DFT results

Calculations on Na3InI2Cl4 [No. 2] (+2% (001) biaxial strain) with PET-OMAD-S+D3(BJ) (machine-learned potential) (remark: without LO-TO splitting) yield a maximum zone-center phonon frequency (no LO-TO splitting) of 236 cm-1.
Calculations on MgLaCo2P2 [No. 164] with PBEsol (remark: without LO-TO splitting) yield a maximum zone-center phonon frequency (no LO-TO splitting) of 406 cm-1.